Computed values

TaRuCoGa in F-43m, cubic by GGA-PBEsol -> a-axis length 6.025 Å, density ρ 12.47 g/cm3, mean NN distance 2.609 Å, minimum atomic pair distance r_min 2.609 Å
RhAgP2O8 in C2/m, monoclinic by PBEsol+DMFT -> largest paramagnetic-state d-shell local moment at long times 0.070 μB, maximum instantaneous local moment of a d shell 1.086 μB
Zr5InPb3 in P63/mcm, hexagonal, mercury-for-indium substitution, 1-in-4 replacement by HSE -> energy of substitution 0.1 eV
Ga5PAs3Sb(11-20) surface in R3m, rhombohedral, 6.1 Å slab by PET-OMat-S (machine-learned potential) -> γ_surf 0.5 J/m^2
MgZrSn in P4/nmm, tetragonal by r2SCAN+rVV10 -> electronic density of states near the Fermi level (within about 0.2 eV) 0.429 states/eV per atom
Hf4NiGe4 in C2/m, monoclinic, tungsten-for-hafnium substitution (14-fold site), 1-in-12 replacement by HSE (remark: doubtful: it includes the strain energy of another functional's geometry) -> energy of substitution 2.4 eV
NaYPO4F in C2/m, monoclinic, hafnium-for-yttrium substitution, 1-in-4 replacement by DD-RSH-CAM -> calculated maximum gap around the Fermi energy 6.338 eV, calculated energy gap between occupied and unoccupied states 3.490 eV, total magnetization of the cell 1 μB
yttrium scandate in R3, rhombohedral, neutral oxygen vacancy (site 2 of 2), 30 atoms per supercell by r2SCANh -> calculated maximum gap around the Fermi energy 3.339 eV, calculated energy gap between occupied and unoccupied states 1.633 eV; vs experiment: YScO3 (amorphous): band gap = 6.0 eV (film)
SnGe3O8 in C2, Sb substituting for Ge (site 2 of 2), 1 in 6 by HSE -> calculated maximum gap around the Fermi energy 2.049 eV, calculated energy gap between occupied and unoccupied states 1.452 eV, total magnetization of the cell 1 μB, maximum site-projected spin moment 0.237 μB
InGaO3 II, copper-for-gallium substitution, 1-in-6 replacement by PET-MAD-S 1.6 (machine-learned potential) -> energy of substitution 4.5 eV
PdSn(110) surface in Pnma, orthorhombic, 9.9 Å slab by r²SCAN -> γ_surf 1.2 J/m^2
ordered Hg0.25Zn0.75Se in P3m1, trigonal, neutral selenium vacancy (site 2 of 4), 32 atoms per supercell by optB88-vdW -> calculated maximum gap around the Fermi energy 0.567 eV, calculated energy gap between occupied and unoccupied states 0.567 eV
platinum dibismuthide in Pnnm, orthorhombic by DFT-LDA (remark: doubtful: it includes the strain energy of another functional's geometry) -> formation energy -0.2 eV atom⁻¹
Zr5In in Cmmm, (010) surface, 6.8 Å film by HSE -> calculated E_gap 0.0 eV
V2WB6 in P6/mmm, (10-10) surface, 4.5 Å film by GGA-PBEsol (remark: doubtful) -> electronic density of states near the Fermi level (within about 0.2 eV) 0.323 states/eV per atom
TbAl2Ge2 in P-3m1 by HSE -> maximum site-projected spin moment 5.777 μB